Simulation summary

Compound; Space group; System; Theory; Remark; Result
ZnAu2F8; P21/c; -; HSE06; -; "calculated least direct gap 4.00 eV; calculated band gap with spin-orbit coupling 3.85 eV"
(210) cubic YB12 surface; Fm-3m; -; r²SCAN; -; surface energy 3.09 J/m²
GdSbBr6; C2; (001) surface; r2SCAN+rVV10; -; ionization potential 6.95 eV
hexagonal Y10CoAl3; P6_3/mmc; -; r2SCAN+rVV10; -; surface energy of the lowest termination of the easiest face 1.13 J/m²
monoclinic Ca2ZnIrO6; P2_1/c; -; r²SCAN; -; "shear modulus 61 GPa; Young's modulus 162 GPa"
triclinic In12V3SbO28; P1; without spin polarization; r²SCAN; -; volume 12.0 Å³ per atom
(110) monoclinic Ni7MnTa16O48 surface; C2/m; -; r2SCAN+U; may be polar; surface energy 1.68 J/m²
tetragonal Cu2MgSiS4; I-42m; -; HSE06; -; formation energy -0.86 eV per atom
Ru2Si; Pnma; -; r²SCAN; -; bulk modulus 281 GPa
(311) orthorhombic GeSe2 surface; Fdd2; -; r2SCAN+rVV10; -; surface energy 0.37 J/m²
Pd; Fm-3m; -; r²SCAN; -; mean energy of a set of vacancies 1.24 eV
hexagonal Sb2Te; P-3m1; -; r2SCAN+rVV10; -; volume 31.8 Å³ per atom
tetragonal Cu4Zn; I4/m; -; r²SCAN; -; volume 11.8 Å³ per atom
Li2CaAu3; P63/mmc; (10-11) surface; r²SCAN; -; surface energy 0.77 J/m²
LaMgHg; P-62m; -; a learned potential, on slabs that it relaxed and DFT didn't; -; "mean surface energy of the equilibrium shape, from slabs that a learned potential relaxed and DFT didn't 1.06 J/m²; share of the equilibrium shape on its main form of face, from slabs that a learned potential relaxed and DFT didn't 40 %; flatness of the equilibrium shape, from slabs that a learned potential relaxed and DFT didn't 1; elongation of the equilibrium shape, from slabs that a learned potential relaxed and DFT didn't 1.03; sphericity of the equilibrium shape, from slabs that a learned potential relaxed and DFT didn't 0.97"
Al2SbP; I-42d; -; r2SCAN+rVV10; -; surface energy of the lowest termination of (001) 1.188 J/m²
SrSnGeO5; P-1; -; G0W0 from r2SCAN (with r2SCAN's spin-orbit coupling added); -; "calculated least direct gap by G0W0 with spin-orbit coupling 5.17 eV; calculated excess of the least direct gap over the band gap by G0W0 with spin-orbit coupling 0.06 eV"
(2-1-13) rhombohedral YAg3Te3 surface; R-3; -; r²SCAN; -; ionization potential 5.05 eV
(010) orthorhombic ThFe5Al7 surface; Imm2; -; r²SCAN; -; surface energy 1.75 J/m²
orthorhombic ScTi2N; Cmmm; -; PBEsol; -; bulk modulus 125 GPa
Ag3TaTe4; P-43m; (100) surface; r²SCAN; -; surface energy 0.29 J/m²
Sr2CuN2; I4/mmm; (110) surface; r²SCAN; -; work function 2.94 eV
monoclinic MgVSi2O6; C2/c; -; r2SCAN+U; -; formation energy -2.94 eV per atom
SrCaYRuO6; Pc; -; r²SCAN; -; bulk modulus 150 GPa